{"compound": "SiWO₅", "space_group": "C2/c, No. 15", "method": "SevenNet-0 (machine-learned potential)", "V/N [A^3/atom]": 13}
{"compound": "Na2PtP2", "space_group": "Cmcm", "method": "DFT (LDA)", "V/N [A^3/atom]": 20}
{"compound": "MgSnTe2", "space_group": "R-3m", "system": "at 1 GPa", "method": "PET-OMAD-S (machine-learned potential)", "V/N [A^3/atom]": 28}
{"compound": "TaWNbRu", "space_group": "F-43m, No. 216", "method": "DFT-PBEsol", "V/N [A^3/atom]": 16}